Computed values

At the hybrid DFT (HSE06) level, a complex of a boron dopant on a germanium site and a silicon vacancy (B_Ge–V_Si) in zincblende SiGe (an ordered alloy, charge -1, spin 1, about C3v symmetry, nucleus: Ge with 3 Si at 2.42 Å, with the most spin, mean of 3 alike) (remark: the ground state is unsure; the isotropic part lacks core polarization) shows an isotropic ⁷³Ge hyperfine coupling a of -112 MHz and an axial ⁷³Ge hyperfine coupling b (A∥ = a + 2b) of -7.04 MHz.
At the DD-PBE0 on HSE06 geometries level, a boron-vacancy complex (B_Ge–V_Ge) in germanium-I (at the measured lattice, charge 0, spin 1/2, about Cs symmetry, nucleus: Ge with 4 Ge at 2.44 to 2.47 Å, 4.11 Å from the atom with the most spin, mean of 2 alike) (remark: sensitive to the k-mesh; rough, as it's sensitive to the k-mesh; the isotropic part lacks core polarization) shows an isotropic ⁷³Ge hyperfine coupling a of -14.5 MHz and an axial ⁷³Ge hyperfine coupling b (A∥ = a + 2b) of -1.88 MHz.
According to DD-PBE0 on HSE06 geometries, a vacancy of O next to a vacancy of O in α-quartz GeO2 (space group P3121) (charge +1, spin 1/2, about C1 symmetry, nucleus: Ge with 2 O at 1.78 Å and 1 Ge at 2.56 Å, with the most spin) (remark: this charge is never the stable one; the isotropic part lacks core polarization) has an isotropic ⁷³Ge hyperfine coupling a of -405 MHz and an axial ⁷³Ge hyperfine coupling b (A∥ = a + 2b) of -22.6 MHz.